DFT results

CuPt-ordered Ga2PAs (R3m), neutral As interstitial, 28-atom cell
functional: PBEsol
total spin moment ms of the cell: 0.963 μB
largest local spin magnetic moment μ_spin: 0.157 μB

zinc-blende BP, Zn dopant on a B site, 1 out of 27
functional: HSE06
remark: doubtful
total spin moment ms of the cell: 0.250 μB
largest local spin magnetic moment μ_spin: 0.028 μB

alpha-PbF2, In dopant on a Pb site, 12.5% In-doped
functional: WC
total spin moment ms of the cell: 1 μB
largest local spin magnetic moment μ_spin: 0.528 μB

Al2O3 (#148), Ce dopant on an Al site (site 2 of 3), 1 out of 16
functional: PBE
total spin moment ms of the cell: 0.998 μB
largest local spin magnetic moment μ_spin: 0.966 μB

RuGe (#221), Pt dopant on a Ru site, 1 out of 16
functional: optB88-vdW
total spin moment ms of the cell: 0.003 μB
largest local spin magnetic moment μ_spin: 0.001 μB

Zn2GaAl3O8 (R-3m), Cu substituting for Zn, 1 in 4
functional: PBE+D3(BJ)
total spin moment ms of the cell: 1 μB
largest local spin magnetic moment μ_spin: 0.685 μB

CdF2 (#139), O dopant on a F site, 6.25% O doping, -1.2% biaxial strain in the (001) plane
functional: PBE+D4
total spin moment ms of the cell: 1 μB
largest local spin magnetic moment μ_spin: 0.585 μB

ordered Hg0.5Mg0.5Se (#186), Sb dopant on a Se site (next to 1 Hg and 3 Mg), 1 out of 16
functional: PBEsol+D3
remark: doubtful: the moment doesn't fit the electron count, so bands are partly filled on this k-mesh
total spin moment ms of the cell: 0.772 μB
largest local spin magnetic moment μ_spin: 0.372 μB

kesterite Cu2ZnSnS4, neutral antisite Zn on the Sn sublattice, 32-atom supercell
functional: PBEsol
remark: doubtful
total spin moment ms of the cell: 0.138 μB
largest local spin magnetic moment μ_spin: 0.012 μB

MnSe (#164), neutral interstitial O atom, 36-atom supercell
functional: revTPSS
total spin moment ms of the cell: 0.073 μB
largest local spin magnetic moment μ_spin: 4.014 μB

Ge2SSe3 (C2), Br substituting for Se (site 1 of 2), under +2% of biaxial strain in the (100) plane ({001} on the underlying tetragonal axes), 1 in 18
functional: PBE
total spin moment ms of the cell: 1 μB
largest local spin magnetic moment μ_spin: 0.075 μB

cubic Li3Sb, neutral Li vacancy (next to 4 Li and 4 Sb), 32-atom supercell
functional: PBE
remark: doubtful: the moment doesn't fit the electron count, so bands are partly filled on this k-mesh
total spin moment ms of the cell: 0.777 μB
largest local spin magnetic moment μ_spin: 0.044 μB

rutile-type SiO2, neutral Si vacancy, 24-atom supercell
functional: PBEsol+D3(BJ)
remark: doubtful: the moment doesn't fit the electron count, so bands are partly filled on this k-mesh
total spin moment ms of the cell: 3.108 μB
largest local spin magnetic moment μ_spin: 0.526 μB

InCu7O4 (#10), neutral Cu vacancy (site 4 of 4), 24-atom supercell
functional: PBE+U+D3(BJ)
remark: doubtful
total spin moment ms of the cell: 0.131 μB
largest local spin magnetic moment μ_spin: 0.017 μB

Ge5Si7 (#156), P dopant on a Si site (site 4 of 7), 1 out of 21
functional: PBE
remark: doubtful
total spin moment ms of the cell: 0.427 μB
largest local spin magnetic moment μ_spin: 0.022 μB

GaAlAsSb (#156), O dopant on an As site (next to 4 Al), 12.5% O-doped
functional: LDA
remark: doubtful
total spin moment ms of the cell: 0.311 μB
largest local spin magnetic moment μ_spin: 0.055 μB